Simulation summary

SnCaO$_{2}$ (Pmmn, orthorhombic)
functional: sX-LDA
strong-absorption edge at α = 10 × 10⁴ cm⁻¹: 1.046 eV
R(589 nm): 7.612 %
real part of the complex refractive index at 589 nm: 1.681
imaginary part of the refractive index at 589 nm: 0.301
real part of the complex refractive index at 193 nm: 1.973
imaginary part of the refractive index at 193 nm: 1.337

Au$_{3}$V (Pm$\bar{3}$m, cubic), on the lattice of VRh3
functional: GGA-PBEsol
bulk modulus B$_{0}$: 473 GPa

Pd$_{7}$Fe$_{2}$ (P$\bar{6}$2m, hexagonal)
functional: GGA-PBEsol
DOS within ~0.2 eV of E$_{F}$: 0.725 states/eV per atom
spin polarization near the Fermi level: -41.19 %
maximum local spin moment: 3.154 μB

IrFe$_{5}$ (Cmmm, orthorhombic)
functional: N12
DOS within ~0.2 eV of E$_{F}$: 0.941 states/eV per atom
spin polarization near the Fermi level: 17.05 %
maximum local spin moment: 2.495 μB